At the the study of a defect (r²SCAN, against HSE06's band edges) level, the point defect H$_{\mathrm{i}}$ in zinc blende ZnS shows a defect formation energy at mid-gap under the most favorable growth conditions of 2.12 eV.
At the r²SCAN+rVV10 level, the (11-1) face of ScAsO$_4$ (scandium arsenate) (P2$_1$/c) shows a semi-local DFT ionization potential (IP) of 7.07 eV and a depth of the conduction band minimum below the vacuum level in semilocal DFT of 4.36 eV.